DFT results

At the PBEsol (partly with r2SCAN force constants) + T-matrix and Boltzmann transport level, Cu on Si's site in 4H-SiC (P63mc) (4H polytype, hexagonal (h) Si site, charge -2, 1 unpaired electron, no free-carrier scattering, 1e20 defects/cm³, averaged over directions) (remark: the same calculation in r2SCAN missed its lab check on dopants that give free carriers; the defect's scattering is probably a little low; leaves out scattering by the defect's spin or reorientation; rough, as its electronic state depends on the k-points; sensitive to a small gap between the defect's levels) shows a drop in κ_lat at T = 300 K of 67 % and a defect contribution to the thermal resistivity at 300 K of 4.8 m K/kW.
At the HSE06 (partly with r2SCAN force constants) + T-matrix and Boltzmann transport level, fluorine in an interstitial position in cubic aluminum arsenide (charge -1, defect conc. 1E20 cm-3, w/o free-carrier scattering) (remark: the same calculation in r2SCAN missed its lab check on dopants that give free carriers; the defect's scattering is probably a little low) shows a drop in κ_lat at T = 300 K of 56 % and a defect contribution to the thermal resistivity at 300 K of 13 m K/kW.
At the HSE06 (partly with r2SCAN force constants) + T-matrix and Boltzmann transport level, a substitutional rhodium dopant in diamond cubic silicon (Fd-3m) (1 × 10²⁰ cm⁻³ neutral defects, each with 1 unpaired spin) (remark: the same calculation in r2SCAN missed its lab check; leaves out scattering by the defect's spin or reorientation; rough, as its electronic state depends on the k-points) shows a drop in κ_lat at T = 300 K of 76 % and a defect contribution to the thermal resistivity at 300 K of 18 m K/kW.
At the PBEsol (partly with r2SCAN force constants) + T-matrix and Boltzmann transport level, B on P's site in zinc-blende InP (F-43m) (neutral, 2 unpaired electrons, 1e20 defects/cm³) (remark: the same calculation in r2SCAN missed its lab check; leaves out scattering by the defect's spin or reorientation; rough, as its electronic state depends on the k-points; sensitive to a small gap between the defect's levels) shows a drop in κ_lat at T = 300 K of 59 % and a defect contribution to the thermal resistivity at 300 K of 28 m K/kW.
According to r2SCAN + T-matrix and Boltzmann transport, oxygen in an interstitial position in wurtzite indium nitride (P6₃mc) (1×10²⁰ defects per cm³ in the +1 charge state, 1 unpaired spin each, without phonon-carrier scattering, isotropic average) (remark: this method missed its lab check on dopants that give free carriers; the defect's scattering is probably a little low; leaves out scattering by the defect's spin or reorientation; rough, as an atom is too loosely held to be harmonic) has a drop in κ_lat at T = 300 K of 53 % and a defect contribution to the thermal resistivity at 300 K of 9.6 m K/kW.
At the PBEsol (partly with r2SCAN force constants) + T-matrix and Boltzmann transport level, Ir on Ge's site in diamond-cubic Ge (Fd-3m) (charge -1, no free-carrier scattering, 1e20 defects/cm³) (remark: the same calculation in r2SCAN missed its lab check on dopants that give free carriers; rough, as its electronic state depends on the k-points; the host's gap nearly or wholly closes in this functional; the force constants are rough; sensitive to a small gap between the defect's levels) shows a drop in κ_lat at T = 300 K of 67 % and a defect contribution to the thermal resistivity at 300 K of 41 m K/kW.
At the HSE06 (partly with r2SCAN force constants) + T-matrix and Boltzmann transport level, interstitial Ni in bixbyite In2O3 (Ia-3) (charge +4, no free-carrier scattering, 1e20 defects/cm³) (remark: the same calculation in r2SCAN missed its lab check on dopants that give free carriers; the defect's scattering is probably a little low) shows a drop in κ_lat at T = 300 K of 39 % and a defect contribution to the thermal resistivity at 300 K of 51 m K/kW.
At the HSE06 (partly with r2SCAN force constants) + T-matrix and Boltzmann transport level, Cl on O's site in alpha-Ga2O3 (R-3c) (charge +1, no free-carrier scattering, 1e20 defects/cm³, averaged over directions) (remark: the same calculation in r2SCAN missed its lab check on dopants that give free carriers; the defect's scattering is probably a little low) shows a drop in κ_lat at T = 300 K of 9.3 % and a defect contribution to the thermal resistivity at 300 K of 7.0 m K/kW.
According to r2SCAN + T-matrix and Boltzmann transport, Rh on Ge's site in zinc-blende GeSi (F-43m) (ordered model, neutral, 1 unpaired electron, 1e20 defects/cm³) (remark: this method missed its lab check; leaves out scattering by the defect's spin or reorientation; rough, as its electronic state depends on the k-points; the real, disordered material conducts heat much less well) has a drop in κ_lat at T = 300 K of 75 % and a defect contribution to the thermal resistivity at 300 K of 24 m K/kW.
At the HSE06 (partly with r2SCAN force constants) + T-matrix and Boltzmann transport level, an arsenic dopant on a zinc site in zinc-blende ZnTe (charge +1, defect conc. 1E20 cm-3, w/o free-carrier scattering) (remark: the same calculation in r2SCAN missed its lab check on dopants that give free carriers; the defect's scattering is probably a little low; from a small supercell, whose images affect the defect strongly) shows a drop in κ_lat at T = 300 K of 54 % and a defect contribution to the thermal resistivity at 300 K of 66 m K/kW.
At the r2SCAN + T-matrix and Boltzmann transport level, a gallium dopant on a beryllium site in bromellite (beryllium oxide) (-1 charge state, 1 × 10²⁰ defects per cm³, excluding scattering by free carriers, isotropic average) (remark: this method missed its lab check on dopants that give free carriers; the defect's scattering is probably a little low) shows a drop in κ_lat at T = 300 K of 69 % and a defect contribution to the thermal resistivity at 300 K of 6.4 m K/kW.
At the r2SCAN + T-matrix and Boltzmann transport level, copper in an interstitial position in B3 aluminum antimonide (charge +1, defect conc. 1E20 cm-3, w/o free-carrier scattering) (remark: this method missed its lab check on dopants that give free carriers; the defect's scattering is probably a little low) shows a drop in κ_lat at T = 300 K of 52 % and a defect contribution to the thermal resistivity at 300 K of 17 m K/kW.